ωB97X-D3(BJ) run on transition state of the gas-phase abstraction Ni(tmeda)Cl2 + F → Ni(CH3N(CH2)CH2CH2N(CH3)CH3)Cl2 + HF, doublet path; tmeda: tetramethylethylenediamine (remark: spin-contaminated) finished: imaginary frequency magnitude = 106 cm-1, length of the additional Ni-F bond between the two reactants = 1.85 Å, Mayer bond index of the additional Ni–F bond joining the two reactants = 0.60, Hirshfeld fragment charge (first reactant) = 0.30 e, spin density summed over the first reactant's atoms = 0.97
ωB97X-D3(BJ) run on the transition state of the gas-phase oxidative addition Ir(Me-amd)(CO) + H2 → IrH2(Me-amd)(CO), singlet path, step 2 of 2; Me-amd: N,N'-dimethylacetamidinate finished: imaginary frequency magnitude = 698 cm-1, Hirshfeld fragment charge (first reactant) = -0.10 e
ωB97X-D3(BJ) run on the transition state of the gas-phase ligand exchange Pt(CH2CHCH2)2 + Si2H6 → PtH(CH2CHCH2) + CH2CHCH2SiH2SiH3, singlet path, step 2 of 2 finished: imaginary frequency magnitude = 177 cm-1, length of the additional Pt-Si bond between the two reactants = 2.39 Å, Mayer bond index of the additional Pt–Si bond joining the two reactants = 0.58, Hirshfeld fragment charge (first reactant) = 0.17 e
ωB97X-D3(BJ) run on first-order saddle point on the gas-phase protolysis pathway from Ru(NH2)F4 + NH3 to Ru(NH2)2F3 + HF, doublet pathway finished: imaginary frequency magnitude = 657 cm-1, Hirshfeld fragment charge (first reactant) = -0.16 e, spin density summed over the first reactant's atoms = 1.00
ωB97X-D3(BJ) run on the transition state of the gas-phase silylation Co(CH2CHCH2)(CO)3 + SiHCl3 → Co(SiCl3)(CO)3 + CH3CHCH2, singlet path finished: imaginary frequency magnitude = 707 cm-1, length of the additional Co-H bond between the two reactants = 1.45 Å, Mayer bond index of the additional Co–H bond joining the two reactants = 0.60, Hirshfeld fragment charge (first reactant) = 0.10 e
ωB97X-D3(BJ) run on transition state of the gas-phase protolysis Ti(N(CH3)2)3Cp + HCOOH → Ti(N(CH3)2)3(HCOO) + CpH, on the singlet surface finished: imaginary frequency magnitude = 1430 cm-1, Hirshfeld fragment charge (first reactant) = 0.05 e
ωB97X-D3(BJ) run on transition state of the gas-phase oxidative addition Ru(C2H5)Cp(CO) + HBr → RuH(C2H5)CpBr(CO), on the singlet surface finished: imaginary frequency magnitude = 635 cm-1, Hirshfeld fragment charge (first reactant) = -0.15 e
ωB97X-D3(BJ) run on transition state of the gas-phase oxidative addition Ir(MeCp) + H2S → IrH(MeCp)(SH), on the singlet surface finished: imaginary frequency magnitude = 188 cm-1, Hirshfeld fragment charge (first reactant) = -0.15 e
ωB97X-D3(BJ) run on transition state of the gas-phase reaction Hf(MeCp)2(CH3)2 + SiF(OH)(OSiH3)2 → Hf(OSiF(OSiH3)2)(MeCp)2(CH3) + CH4, singlet path; second reactant: a molecular model of a silanol beside a fluoride; surface modeled: silica finished: imaginary frequency magnitude = 313 cm-1, length of the additional Hf-H bond between the two reactants = 2.29 Å, Mayer bond index of the additional Hf–H bond joining the two reactants = 0.14, Hirshfeld fragment charge (first reactant) = 0.05 e
ωB97X-D3(BJ) run on transition state of the gas-phase protolysis WH(CH3O)Cp2 + CH3OH → W(CH3O)2Cp2 + H2, on the singlet surface finished: imaginary frequency magnitude = 1309 cm-1, length of the additional W-H bond between the two reactants = 2.00 Å, Mayer bond index of the additional W–H bond joining the two reactants = 0.22, Hirshfeld fragment charge (first reactant) = 0.00 e
ωB97X-D3(BJ) run on the transition state of the gas-phase abstraction Cu(Me-amd) + O → Cu(CH3NC(CH2)NCH3) + OH, triplet path; Me-amd: N,N'-dimethylacetamidinate finished: imaginary frequency magnitude = 2044 cm-1, length of the additional Cu-O bond between the two reactants = 1.82 Å, Mayer bond index of the additional Cu–O bond joining the two reactants = 0.86, Hirshfeld fragment charge (first reactant) = 0.44 e, spin density summed over the first reactant's atoms = 1.38
ωB97X-D3(BJ) run on the transition state of the gas-phase abstraction Rh(EtCp)(CO)2 + H → Rh(cyclo[C(CH2CH2)CHCHCHCH])(CO)2 + H2, doublet path finished: imaginary frequency magnitude = 1370 cm-1, Hirshfeld fragment charge (first reactant) = 0.03 e, spin density summed over the first reactant's atoms = 0.61
ωB97X-D3(BJ) run on the transition state of the gas-phase ligand exchange RhF6 + TiCl4 → RhClF5 + TiCl3F, quartet path finished: imaginary frequency magnitude = 64 cm-1, length of the additional F-Ti bond between the two reactants = 2.34 Å, Mayer bond index of the additional F–Ti bond joining the two reactants = 0.18, Hirshfeld fragment charge (first reactant) = -0.08 e, spin density summed over the first reactant's atoms = 2.00
ωB97X-D3(BJ) run on the transition state of the gas-phase abstraction Ga(C2H5)3 + O → Ga(C2H4)(C2H5)2 + OH, triplet path finished: imaginary frequency magnitude = 1614 cm-1, length of the additional Ga-O bond between the two reactants = 1.84 Å, Mayer bond index of the additional Ga–O bond joining the two reactants = 1.03, Hirshfeld fragment charge (first reactant) = 0.37 e, spin density summed over the first reactant's atoms = 1.39
ωB97X-D3(BJ) run on transition state of the gas-phase protolysis Mo((CH3)3CN)2Cl2 + N2H4 → Mo((CH3)3CN)2(NH2NH)Cl + HCl, elementary reaction 2 of 2 in the spin-singlet route finished: imaginary frequency magnitude = 301 cm-1, Hirshfeld fragment charge (first reactant) = -0.11 e
ωB97X-D3(BJ) run on transition state of the gas-phase reaction Hf(CH3)2Cp2 + cyclo[OSiH2OSiH2OSiH2OSiH2] → Hf(OSiH2OSiH2OSiH2OSiH2(cyclo[CHCHCHCHCH]))(CH3)2Cp, singlet path; second reactant: a molecular model of a siloxane ring of four Si; surface modeled: silica (remark: another of the model's groups binds in the highest saddle, which may lie too low) finished: imaginary frequency magnitude = 52 cm-1, length of the additional Hf-Si bond between the two reactants = 2.95 Å, Mayer bond index of the additional Hf–Si bond joining the two reactants = 0.21, length of the additional Hf-H bond between the two reactants = 2.29 Å, Mayer bond index of the additional Hf–H bond joining the two reactants = 0.15, length of the additional C-Si bond between the two reactants = 2.56 Å
ωB97X-D3(BJ) run on the transition state of the gas-phase protolysis Hf(OH)3I + H2O → Hf(OH)4 + HI, singlet path finished: imaginary frequency magnitude = 235 cm-1, Hirshfeld fragment charge (first reactant) = 0.06 e
ωB97X-D3(BJ) run on first-order saddle point on the gas-phase protolysis pathway from SiCl4 + PH3 to PH2SiCl3 + HCl, on the singlet surface finished: imaginary frequency magnitude = 942 cm-1, length of the additional Cl-P bond between the two reactants = 2.81 Å, Mayer bond index of the additional Cl–P bond joining the two reactants = 0.25, Hirshfeld fragment charge (first reactant) = -0.33 e
ωB97X-D3(BJ) run on saddle point for the gas-phase SiH2I2 + TiCl4 → SiHClI2 + TiHCl3 ligand-exchange reaction, on the singlet surface finished: imaginary frequency magnitude = 60 cm-1, length of the additional Si-Ti bond between the two reactants = 3.05 Å, Mayer bond index of the additional Si–Ti bond joining the two reactants = 0.21, Hirshfeld fragment charge (first reactant) = -0.05 e
ωB97X-D3(BJ) run on the transition state of the gas-phase protolysis Mo(OH)2Cl3 + H2O → Mo(OH)3Cl2 + HCl, doublet path finished: imaginary frequency magnitude = 420 cm-1, Hirshfeld fragment charge (first reactant) = 0.02 e, spin density summed over the first reactant's atoms = 0.99
ωB97X-D3(BJ) run on first-order saddle point on the gas-phase protolysis pathway from Ga(C2H5)2(CH3O) + CH3OH to Ga(C2H5)(CH3O)2 + C2H6, on the singlet surface finished: imaginary frequency magnitude = 1400 cm-1, length of the additional Ga-H bond between the two reactants = 1.85 Å, Mayer bond index of the additional Ga–H bond joining the two reactants = 0.13, Hirshfeld fragment charge (first reactant) = 0.04 e
ωB97X-D3(BJ) run on TS for the gas-phase reaction MoOCl4 + CH3C(O)OH → MoO(CH3C(O)O)Cl3 + HCl, a protolysis, on the singlet surface finished: imaginary frequency magnitude = 28 cm-1, Hirshfeld fragment charge (first reactant) = 0.05 e
ωB97X-D3(BJ) run on transition state of the gas-phase abstraction Ni(Me-amd)2 + OH → Ni(CH3NC(CH2)NCH3)(Me-amd) + H2O, doublet path; Me-amd: N,N'-dimethylacetamidinate finished: imaginary frequency magnitude = 1303 cm-1, length of the additional Ni-O bond between the two reactants = 2.07 Å, Mayer bond index of the additional Ni–O bond joining the two reactants = 0.47, Hirshfeld fragment charge (first reactant) = 0.16 e, spin density summed over the first reactant's atoms = 0.90
ωB97X-D3(BJ) run on saddle point for the gas-phase SiBr4 + In(CH3)3 → SiBr3CH3 + In(CH3)2Br ligand-exchange reaction, on the singlet surface finished: imaginary frequency magnitude = 236 cm-1, Hirshfeld fragment charge (first reactant) = 0.00 e